Simulation summary

formula & symmetry & case & theory & average volume per atom [Å^3/atom] \\
\hline
Co$_2$Ni$_3$Ag & P4/mmm & - & PBEsol & 11 \\
Hg$_2$SSe & R3m & - & optPBE-vdW & 29 \\
ScTi2Si2 & P4/mbm & - & PBEsol & 16 \\
CoIrF6 & R-3 & at 3 GPa & HISS & 12 \\
As$_4$O$_7$ & P$\bar{1}$ & - & rVV10 & 13 \\
In$_3$Al$_3$Sb$_2$As$_4$ & P3m1 & - & rMS-RPBEl & 28 \\
LiCd$_2$GaS$_4$ & I$\bar{4}$2m & (001)-plane biaxial strain: -1.5% & r²SCAN & 22 \\
ZrTi$_2$O$_6$ & Cm & P = 7.5 GPa & r²SCAN & 11 \\
Y$_2$AlN$_3$ & Immm & - & PET-OMat-S (machine-learned potential) & 13 \\
WSSe & C2/m & - & GFN1-xTB (tight binding) & 17 \\
NbS$_2$ (niobium disulfide) & R$\bar{3}$m & (0001)-plane biaxial strain: -1.5% & rVV10 & 20 \\
MgNi$_2$Al & P4/mmm & - & BEEF-vdW & 13 \\